Formula & Space group & System & observed & Method & Remark & Result \\
\hline
PrCu3C2 & P6/mmm & - & - & PBE & - & calculated density 8.160 g/cc; avg. NN distance r$_{NN}$ 2.272 angstrom; unit-cell parameter a 5.305 angstrom; c 2.968 angstrom; ⟨d⟩ from the Cu site to its 4 NNs 2.133 angstrom \\
tetragonal PbTiO3 & P4mm & +2% biaxial strain in the (001) plane, other dimensions held & unstrained PbTiO3 (P4mm): static permittivity 200 (ceramic, approximate) & PBEsol & doubtful & ε$_s$ 109.9 \\
monoclinic Nb$_7$MoN$_8$ & #10 & - & - & PBEsol & - & formation energy from the elements -1.08 eV/atom \\
Bi3Sb5 & R3m & - & - & PBEsol & - & G$_H$ 23.76 GPa; Hill Young's modulus E$_H$ 60.19 GPa; elastic constant C$_{11}$ 91.82 GPa; elastic constant C$_{12}$ 27.68 GPa; elastic constant C$_{13}$ 28.19 GPa; elastic constant C$_{33}$ 50.30 GPa \\
L10 CuNi & - & (001) plane strained biaxially by -1.6% & - & PET-OMat-S (machine-learned potential) & - & mean atomic volume 11.1 Å^3/atom \\
rhombohedral Sn$_6$C$_5$Ge & #146 & - & - & PBEsol & - & formation energy from the elements 0.75 eV/atom \\
IrPd3 & P-6m2 & - & - & SevenNet-l3i5 (machine-learned potential) & - & elastic constant C$_{44}$ 51.35 GPa \\
cubic GeTe & #225 & - & GeTe (R3m): bulk modulus 49.9 GPa & PET-MAD-S 1.6 (machine-learned potential) & - & K$_0$ 49 GPa \\
Pd3In3Sn2 & R3m & at 2 GPa & - & PBE & - & DOS near E$_F$ (about ±0.2 eV) 0.395 states/eV per atom \\
ordered HfPtSe$_{1.5}$S$_{2.5}$ & - & 2D sheet, biaxially strained in plane by +0.75% & - & PBEsol & - & direction-averaged hole mass m$_h$ (harmonic mean) 0.875 m_e; strain energy 0.911 meV/atom; average in-plane stress (tensile positive) 0.594 N/m \\
elpasolite YKCs$_2$F$_6$ & - & - & - & PBE0@PBE & - & calculated band-gap energy 10.08 eV \\
orthorhombic HfGe$_2$SiO$_8$ & #47 & - & - & PBEsol & - & calculated band-gap energy 1.52 eV \\
monoclinic Al$_4$AsN$_3$ & #8 & - & - & PBEsol & - & mean atomic volume 13.0 Å^3/atom \\
Cd2HgTe3 & P3m1 & - & - & r2SCAN & - & calculated min. direct gap 0.391 eV \\
rhombohedral GaScO$_3$ & #161 & - & - & PBE & - & lowest ω$_{opt}$(Γ) (< 0 if imaginary) 158.6 cm⁻¹ \\
rhombohedral ordered NaTa$_{0.5}$Nb$_{0.5}$O$_3$ & #148 & - & - & PBEsol & - & mean atomic volume 11.9 Å^3/atom \\